First-principles data

tetragonal Mg2HgZnPo4 (space group I-4) | r²SCAN+rVV10 | formation energy from the elements -0.42 eV/atom
hexagonal KPo (space group P63/mmc) | r²SCAN+rVV10 | formation energy from the elements -0.85 eV/atom
rhombohedral double perovskite lanthanum nickel manganese oxide | r²SCAN+rVV10 | formation energy from the elements -2.91 eV/atom
LiSr2AlSi2 (space group P-4m2) | GGA-PBE | formation energy from the elements -0.41 eV/atom
rhombohedral In9Pb2Bi9 (space group R3m) | r²SCAN | formation energy from the elements -0.05 eV/atom
hexagonal AgTaS2 (space group P63mc) | r²SCAN | formation energy from the elements -0.86 eV/atom
monoclinic CsNaAs2O6 (space group C2) | r²SCAN | formation energy from the elements -1.61 eV/atom
trigonal K3H(BH4)2 (space group P-3m1) | r²SCAN+rVV10 | formation energy from the elements -0.43 eV/atom
rhombohedral Lu2YPt2 (space group R-3) | r²SCAN | formation energy from the elements -1.14 eV/atom
trigonal Ca3Mg3N4 (space group P3m1) | r²SCAN+rVV10 | formation energy from the elements -0.97 eV/atom
LuPdCd (space group P-62m) | r²SCAN | formation energy from the elements -0.69 eV/atom
orthorhombic Mg7Zr2S11 (space group Immm) | GGA-PBEsol | formation energy from the elements -1.47 eV/atom
tetragonal Co3Ga2Al (space group P4/mmm) | r²SCAN | formation energy from the elements -0.30 eV/atom
Ti2SeS2 (space group Immm) | r²SCAN | formation energy from the elements -1.46 eV/atom
trigonal Mg2ScAlTe5 (space group P3m1) | r²SCAN+rVV10 | formation energy from the elements -0.98 eV/atom
orthorhombic LaBN (space group Cmcm) | r²SCAN | formation energy from the elements -1.22 eV/atom
cubic potassium hexafluorotantalate(V) (space group Fm-3m) | PBE0 | formation energy from the elements -3.43 eV/atom
Li9Al4 (space group C2/m) | GGA-PBE | formation energy from the elements -0.16 eV/atom
cubic YPd3S4 (space group Pm-3n) | r²SCAN | formation energy from the elements -1.05 eV/atom
orthorhombic KInTe (space group Cmcm) | HSEsol | formation energy from the elements -0.77 eV/atom
rhombohedral KTi4C2O3 (space group R-3m) | r²SCAN | formation energy from the elements -2.04 eV/atom
LiAgTe (space group F-43m) | r²SCAN | formation energy from the elements -0.64 eV/atom
tetragonal K2MnI4 (space group I-42m) | r²SCAN+U | formation energy from the elements -1.27 eV/atom
rock-salt yttrium(III) nitride | r²SCAN+rVV10 | formation energy from the elements -2.04 eV/atom [measured: formation enthalpy -71.5 kcal/mol (fcc, 298 K)]